Computed values

compound  case  method  remark  result
isolated slab with 2 metal-atom layers built from bulk P21/c HfO2 in the (-111) orientation  H2O coverage of 4 per 44 Å² on each side  r2SCAN+rVV10  not checked against measurements; some molecules are loosely bound and turn easily; sensitive to the arrangement of H; the k-mesh can miss a band edge  EA (bulk band edge, mean of both faces) 0.81 eV
isolated slab with 8 metal-atom layers built from bulk P21/c Hf0.5Zr0.5O2 in the (011) orientation  Hf/Zr in alternate layers, double-sided adsorption, 2 H2O per side, cell area 38 Å²  r2SCAN+rVV10  not checked against measurements; sensitive to the arrangement of H; the k-mesh can miss a band edge  E_vac − E_CBM(bulk) at the surface with the higher vacuum level 2.56 eV; EA (bulk band edge, lower-vacuum-level surface) 2.44 eV
isolated slab with 8 metal-atom layers built from bulk P21/c ZrO2 in the (011) orientation  equilibrium in-plane lattice, per-area values based on the as-cut area, adsorbate-free  r2SCAN+rVV10  not checked against measurements; the k-mesh can miss a band edge  EA (bulk band edge, mean of both faces) 2.31 eV
suspended 6-cation-layer-thick TiO2 membrane cut parallel to the (001) plane of anatase (I41/amd)  2×2 cell, with 1 × (3 O replaced by 2 N) on each face per 57 Å² cell  r2SCAN+rVV10  not checked against measurements; the k-mesh can miss a band edge  EA (bulk band edge, mean of both faces) 4.73 eV